Si(001)-(2×1):H surface, apart from the reacting sites, reaction SiH3Cl(g) → SiH3* + Cl* (dissociative adsorption) at the two atoms of one dimer (bare Ge and bare Ge), 2.36 nm² simulation cell
functional: r2SCAN+rVV10
bond distance of the new Si-Ge bond in the product state: 2.38 angstrom
bond distance of the new Cl-Ge bond in the product state: 2.19 angstrom